{"compound": "TlSe-type In0.5Ga0.5Te", "space_group": "I4/mcm", "method": "DFT (r2SCAN)", "average volume per atom [A^3/atom]": 31}
{"compound": "Ba3As2Sb", "space_group": "P-62m", "system": "-1.2% biaxial strain in the (10-10) plane", "method": "PET-OMat-S (machine-learned potential)", "average volume per atom [A^3/atom]": 39}
{"compound": "Ca2MgRu2", "space_group": "Immm", "method": "DFT (PBEsol)", "average volume per atom [A^3/atom]": 21}
{"compound": "Cr6FeCoB4", "space_group": "Amm2", "method": "DFT (PBEsol)", "average volume per atom [A^3/atom]": 9}